Calculated properties

Calculations on a substitutional Se on the site of a threefold N with two Si and one Ga neighbours, near the Si$_3$N$_4$/polar GaN interface (amorphous Si$_3$N$_4$ on GaN(0001) (Ga face), interface no. 1, 1.4 Å from the interface into the Si$_3$N$_4$) with r2SCAN (remark: one site in one model; not checked against measurements) yield a passivation reaction energy (negative if exothermic) exchanging atoms with trigonal Se and N2 molecules (Fermi level at mid-gap of GaN) of -0.11 eV.